Compound & Space group & System & Functional & Remark & Theoretical band gap [eV] \\
\hline
AlB2-type BaGa2 & P6/mmm & (11-20) slab, 13.1 Å thick film & DFT (r2SCAN) & - & 0.00 \\
In4HgTe3 & P2/c & - & hybrid DFT (HSE06) & - & 0.00 \\
MgAg8Sn2 & C2/m & (110) surface, 7.9 Å film & HSE12s & - & 0.00 \\
Tl2ZrF6 & P-3m1 & (10-10) slab, 5.3 Å thick film & GW (G0W0@PBEsol) & doubtful & 8.95 \\
Zr2Mo3Ge4 & P21/c & - & hybrid DFT (HSE06) & - & 0.00 \\
Zr5NiZn4 & P4/mmm & (110) slab, 9.2 Å thick film & hybrid DFT (HSE06) & - & 0.00 \\
Ru4Pt3 & I4/mmm & (110) slab, 5.7 Å thick film & DFT (PBEsol) & - & 0.00 \\
ordered In0.75Al0.25As0.5Sb0.5 & P3m1 & - & hybrid DFT (HSE06) & - & 0.15 \\
YTiCu3Pd3 & Pm & - & hybrid DFT (HSE06) & - & 0.00 \\
ThCd2 & P6/mmm & (11-20) slab, 7.5 Å thick film & r2SCAN+D3(BJ)-ATM & - & 0.00 \\
Hf2MoPd & P4/mmm & (110) slab, 9.3 Å thick film & DFT (r2SCAN) & - & 0.00 \\
Rb5CuBi2 & R-3m & - & hybrid DFT (HSE06) & - & 0.73 \\
WAlO4 & P21/c & (001) slab, 10.0 Å thick film & HISS & doubtful & 0.30 \\
Hf2Mo3Ge4 & P21/c & (100) slab, 12.8 Å thick film & DFT (r2SCAN) & - & 0.00 \\
CeNi2As2 & P4/nmm & (100) slab, 8.3 Å thick film & hybrid DFT (HSE06) & - & 0.00 \\
ordered ScInTe1.75Se0.25 & R3m & - & DFT (r2SCAN) & doubtful: the gap is so narrow that the bands may be crossed or inverted & 0.05 \\
TaVMo & Imma & - & r2SCAN+SOC & - & 0.00 \\
GaAl4N2As3 & R3m & (11-20) slab, 3.7 Å thick film & HISS & doubtful: the cells may differ in a second way, such as a distortion that only some of them made, so their differences needn't come from the stated change & 2.78 \\
V2Al3 & P4/m & (100) surface, 9.0 Å film & optB86b-vdW & - & 0.00 \\
Y5RuAg4 & P4/mmm & (110) slab, 9.9 Å thick film & HSE12s & - & 0.00 \\
CaZnSbH & R-3m & (11-20) slab, 10.8 Å thick film & hybrid DFT (HSE06) & - & 1.51 \\
BaMnP2Se8 & P-3 & - & HSE12s & - & 0.00 \\
SrCuInSe3 & P21/m & (010) slab, 8.1 Å thick film & HISS+SOC & - & 2.59 \\
KCdSbCl6 & P312 & (11-20) slab, 10.3 Å thick film & N12-SX & - & 4.26 \\